First-principles data

Cu(111) (clean surface), reaction [C4H10O3P]* + HfI4 → I* + [C4H10O3P]HfI3* at a full inhibitor layer of butylphosphonic acid (bound by BuPO3H2 → PC4H10O3* + ½ H2; 5.4 per nm²), less one molecule per cell,, 1.48 nm² surface unit cell, gas-phase pressure of 10 Pa | transition-state theory on optB88-vdW//r2SCAN+rVV10 (remark: not checked against measurements; a lower path may exist; from a constrained structure, not a true saddle; the reference layer relaxed to a lower form; the top may be a constrained point on the way into the layer; with estimated vibrations) | Arrhenius activation energy of the reaction from the adsorbed state (250 °C) 2.30 eV | log10 of the rate constant of the reaction from the adsorbed state in s⁻¹ (250 °C) -9.1 | log10 of the reverse rate constant in s⁻¹ (250 °C) -7.9 | log10 of the reaction probability per collision (250 °C) -22.9
W(110) (clean surface), reaction MoCl5 → MoCl4* + Cl* at a full inhibitor layer of CF3C2H4SH (bound by CF3C2H4SH → C3H4SF3* + ½ H2; 6.1 per nm²), simulation cell cross-section 1.48 nm² | rev-vdW-DF2//r2SCAN+rVV10 (remark: not checked against measurements; an inhibitor lifts off the surface, over an unknown barrier; includes a rearrangement of the surface; the inhibitors move aside, over an unknown barrier; the top may be a constrained point on the way into the layer) | transition-state energy (relative to the separated reactants) 3.52 eV | shift of the transition-state energy by the inhibitor (inhibited less uninhibited surface, each at its best site) 9.65 eV
a-HfO2 slab with 6.7 surface OH per nm², tetrakis(dimethylamido)hafnium adsorbed on a full inhibitor layer of dichlorodimethylsilane (bound by SiMe2Cl2 + H* → SiC2H6Cl* + HCl; 3.3 per nm²), 1.19 nm² surface unit cell, gas-phase pressure of 10 Pa | transition-state theory on ωB97M-V//r2SCAN+rVV10 (remark: not checked against measurements; one patch of a glass that a learned potential made; with estimated vibrations) | log10 of the equilibrium fractional coverage by the intact molecule, ignoring reactions (250 °C) -7.2
Ru(0001) (clean surface), reaction [C4H9S]* + HfCl4 → Cl* + [C4H9S]HfCl3 at a full inhibitor layer of butanethiol (bound by BuSH → C4H9S* + ½ H2; 5.7 per nm²), less one molecule per cell,, 1.57 nm² surface unit cell, gas-phase pressure of 10 Pa | transition-state theory on r2SCAN+rVV10 (remark: not checked against measurements; from a constrained structure, not a true saddle; the top may be a constrained point on the way into the layer; with estimated vibrations) | log10 of the prefactor of the reaction from the adsorbed state in s⁻¹ (250 °C) 12.4 | log10 of the rate constant of the reaction from the adsorbed state in s⁻¹ (250 °C) 0.7
bare noncrystalline Al2O3, reaction HfCl4 → HfCl3* + Cl* at a full inhibitor layer of aniline (bound by aniline → C6H6N* + H*; 2.7 per nm²), simulation cell cross-section 1.11 nm² | rev-vdW-DF2//r2SCAN+rVV10 (remark: not checked against measurements; one patch of a glass that a learned potential made; other bonds change too) | reaction energy (from the separated reactants to the adsorbed products) 0.04 eV
amorphous SiO2 with 4.1 OH per nm², reaction O-[C3H9Si]* + Cu(dmap)2 → O-Cu(dmap)* + [C3H9Si]dmap (Cu(dmap)2 = bis(1-dimethylamino-2-propoxo)copper) at a full inhibitor layer of (dimethylamino)trimethylsilane (bound by SiMe3(NMe2) + H* → SiC3H9* + C2H7N; 2.8 per nm²), less one molecule per cell,, 1.45 nm² cell | HSE06-D3(BJ)//r2SCAN+rVV10 (remark: not checked against measurements; an unconfirmed saddle; one patch of a glass that a learned potential made; the slab has a lower form) | transition-state energy (relative to the separated reactants) 1.05 eV | activation barrier (from the adsorbed state) 2.18 eV
H-capped germanium (100)-(2×1) surface, one H on each atom of the dimers, reaction B2H6 → B2H5* + H* (with further changes of bonds), simulation cell cross-section 1.28 nm² | optB88-vdW//r2SCAN+rVV10 (remark: not checked against measurements; other bonds change too) | reaction energy (from the separated reactants to the adsorbed products) 1.32 eV
rutile SnO2(110), hydroxylated (terminal OH: 4.7 nm⁻², bridging OH: 4.7 nm⁻²), reaction O-H* + MoF6 → O-MoF5* + HF, simulation cell cross-section 1.29 nm² | HSE06-D3(BJ)//r2SCAN+rVV10 (remark: r2SCAN+rVV10 missed its lab check on barriers; a lower path may exist; a proton moves first, over the path's highest saddle; sensitive to the slab's thickness) | transition-state energy of a proton's move on adsorption (relative to the separated reactants) -0.39 eV
Co(0001) (clean surface), reaction C4H10O3P* → C4H10O2P* + O* at a full inhibitor layer of butylphosphonic acid (bound by BuPO3H2 → PC4H10O3* + ½ H2; 5.4 per nm²), simulation cell cross-section 1.47 nm² | RPBE//r2SCAN+rVV10 (remark: r2SCAN+rVV10 missed its lab check on layers' densities and losses) | activation barrier 1.85 eV
a-TiO2 slab with 4.1 surface OH per nm², HfCl4 adsorbed on a full inhibitor layer of trimethoxy(propyl)silane (bound by Si(nPr)(OMe)3 + H* → SiC5H13O2* + CH4O; 2.0 per nm²), simulation cell cross-section 1.46 nm² | transition-state theory on ωB97M-V//r2SCAN+rVV10 (remark: not checked against measurements; it binds more strongly between the inhibitors; one patch of a glass that a learned potential made; with estimated vibrations) | log10 of the rate constant of molecular desorption in s⁻¹ (150 °C) -2.0 | log10 of the rate constant of molecular desorption in s⁻¹ (250 °C) 1.8 | log10 of the rate constant of molecular desorption in s⁻¹ (350 °C) 4.4
Pt(111) (clean surface), reaction Hf(NMe2)4 → Hf(NMe2)3* + NMe2* (Hf(NMe2)4 = tetrakis(dimethylamido)hafnium) at a full inhibitor layer of butylphosphonic acid (bound by BuPO3H2 → PC4H10O3* + ½ H2; 4.8 per nm²), less one molecule per cell,, 1.67 nm² surface unit cell, gas-phase pressure of 10 Pa | transition-state theory on optB88-vdW//r2SCAN+rVV10 (remark: not checked against measurements; a surface atom is drawn up, over an unknown barrier; from a constrained structure, not a true saddle; the reference layer relaxed to a lower form; with estimated vibrations) | log10 of the rate constant of the reaction from the adsorbed state in s⁻¹ (250 °C) -28.5
Mo(110), with half a layer of O in threefold hollows (2×1), reaction MoO2Cl2 → MoO2Cl* + Cl*, 1.12 nm² cell, gas at 10 Pa | transition-state theory on rev-vdW-DF2//r2SCAN+rVV10 (remark: this method missed its lab check on sticking probabilities; a bond of the adsorbed molecule is much longer than in the gas; a lower path may exist; its electronic state is in doubt; other bonds change too; the path was followed in a higher electronic state; the product can fall back, so it assumes a further step that takes 1 s) | log10 of the net rate per site in s⁻¹, ignoring competing reactions (150 °C) 0.3 | log10 of the net rate per site in s⁻¹, ignoring competing reactions (250 °C) 0.3 | log10 of the net rate per site in s⁻¹, ignoring competing reactions (350 °C) 0.3 | log10 of the net rate per site in s⁻¹, ignoring competing reactions (450 °C) 0.1
disordered RuO2 layer on Ru(0001), with 3.8 OH per nm² (a model of ruthenium's native oxide), carrying the product of O-H* + MoO2Br2 → O-MoO2Br* + HBr, reaction MoO2Br* + H2 → MoHOBr(OH)*, 1.57 nm² cell | rev-vdW-DF2//r2SCAN+rVV10 (remark: not checked against measurements; its electronic state is in doubt; one patch of a glass that a learned potential made) | activation barrier (from the adsorbed state) 1.23 eV | transition-state energy (relative to the separated reactants) 1.14 eV | reaction energy (from the separated reactants to the adsorbed products) 0.28 eV
H-capped silicon (100)-(2×1) surface, one H on each atom of the dimers, reaction MoO2(acac)2 → MoC10H14O5* + O* (MoO2(acac)2 = bis(acetylacetonato)dioxomolybdenum), 2.36 nm² surface unit cell, gas-phase pressure of 10 Pa | transition-state theory on HSE06-D3(BJ)//r2SCAN+rVV10 (remark: r2SCAN+rVV10 missed its lab check on sticking probabilities; other bonds change too; the product can fall back, so it assumes a further step that takes 1 s) | log10 of the net rate per site in s⁻¹, ignoring competing reactions (150 °C) -0.2 | log10 of the net rate per site in s⁻¹, ignoring competing reactions (250 °C) -0.7 | log10 of the net rate per site in s⁻¹, ignoring competing reactions (350 °C) -1.0 | log10 of the net rate per site in s⁻¹, ignoring competing reactions (450 °C) -1.7
hydroxylated monoclinic ZrO2(-111), with 4.5 bridging OH per nm², carrying the product of O-H* + Ru(dmpd)2 → O-Ru(dmpd)* + Hdmpd, reaction Ru(dmpd)* + H2 → RuH(dmpd)* + H* (with that H on an atom that held the fragment), 1.33 nm² surface unit cell, gas-phase pressure of 10 Pa | transition-state theory on r2SCAN+rVV10 (remark: not checked against measurements; the precursor's own reaction is doubtful) | log10 of the reverse rate constant in s⁻¹ (250 °C) 6.0
pristine TiN(100), reaction [C2H5S]* + Ru(EtCp)2 → EtCp* + [C2H5S]Ru(EtCp) (Ru(EtCp)2 = bis(ethylcyclopentadienyl)ruthenium) at a full inhibitor layer of diethyl sulfide (bound by Et2S → C2H5S* + C2H5*; 2.2 per nm²), less one molecule per cell,, simulation cell cross-section 1.78 nm² | r2SCAN+rVV10 (remark: not checked against measurements) | reaction energy (from the separated reactants to the separated products) 2.38 eV
amorphous MoO3 surface bearing 4.1 OH groups per square nanometer, a model of the native oxide on Mo metal, tetrakis(dimethylamido)hafnium adsorbed on a full inhibitor layer of butylphosphonic acid (bound by BuPO3H2 + OH* → PC4H10O3* + H2O; 3.4 per nm²), less one molecule per cell,, 1.46 nm² surface unit cell, gas-phase pressure of 10 Pa | transition-state theory on HSE06-D3(BJ)//r2SCAN+rVV10 (remark: not checked against measurements; its electronic state is in doubt; may be too low, as electrons probably enter the slab's coarsely sampled conduction band; one patch of a glass that a learned potential made; the reference layer relaxed to a lower form; with estimated vibrations) | log10 of the equilibrium fractional coverage by the intact molecule, ignoring reactions (250 °C) -2.1
bare C54-phase TiSi2(001), MoCl5 adsorbed on a full inhibitor layer of ethanol (bound by EtOH → C2H5O* + H*; 5.1 per nm²), less one molecule per cell,, simulation cell cross-section 1.57 nm² | transition-state theory on optB88-vdW//r2SCAN+rVV10 (remark: not checked against measurements; the slab has a lower form; with estimated vibrations) | Arrhenius activation energy of molecular desorption (400 °C) 2.33 eV | log10 of the rate constant of molecular desorption in s⁻¹ (250 °C) -3.1 | log10 of the rate constant of molecular desorption in s⁻¹ (400 °C) 1.9 | log10 of the rate constant of molecular desorption in s⁻¹ (550 °C) 5.1